Calculated properties

Formula, Space group, Case, Method, Remark, Theoretical band gap [eV], experiment
Ga4TeSeS2, "R3m, no. 160", -, rVV10, -, 0.17, -
CaIn4BiSb, "Cm, no. 8", -, HSE06, doubtful: it relaxed to a cell whose proportions differ from the given one's by over 8%, 0.00, -
zinc-blende AlAs, F-43m, +0.5% biaxial strain in the (111) plane, HSE06, -, 2.09, unstrained AlAs (F-43m): band gap = 2.16 eV (approximate)
LuTaS4, "C2/c, no. 15", -, r2SCAN, -, 0.73, -
HfIrSn, "F-43m, no. 216", -, vdW-DF2, -, 0.00, -
CaAg2In, "Fm-3m, no. 225", at a pressure of 3 GPa, r²SCAN-L, -, 0.00, -
ReFeB2, "Amm2, no. 38", -, HSE06, -, 0.00, -
BaMgAsCl, "P4/nmm, no. 129", -, DD-RSH-CAM, -, 2.48, -